Computed values

monoclinic LaAsN₂ [P2₁/c] / HSE06 / calculated band gap: 1.70 eV
rhombohedral LuY₃Ti₄O₁₄ [R3̄m] / r2SCAN / volume per atom: 11.6 Å³/atom